GFN1-xTB (tight binding) predicts that GaAlP2 in R3m has a volume of 22 Å³/atom.